Crystal	System	Method	Remark	Energy of mixing from NiIBr and FeIBr as such sheets [meV/atom]
FeNiI₂Br₂	2D sheet	MACE-MPA-0 (machine-learned potential)	doubtful: the cell and its end members may not have kept one structure	-0.564
Fe₃NiI₄Br₄	2D sheet	MACE-MPA-0 (machine-learned potential)	doubtful: the cell and its end members may not have kept one structure	-0.506